formula & symmetry & case & method & remark & mean in-plane stress σ∥ (positive = tensile) [GPa] \\
\hline
Ce2SnPbO6 & R3 & +3% biaxial strain in the (0001) plane & DFT-PBEsol & - & 3.912 \\
Cs2Zn3ZrF12 & R-3m & biaxially strained by +3.6% in the (0001) plane, cell otherwise fixed & DFT (r2SCAN) & doubtful & 3.927 \\
TaTe4 & P4/mcc & biaxially strained by -3.6% in the (001) plane, cell otherwise fixed & DFT-PBEsol & - & -4.966 \\
orthorhombic Cu2GeSe3 & - & (001) in-plane biaxial strain of +0.5% & DFT-PBEsol & doubtful & 0.318 \\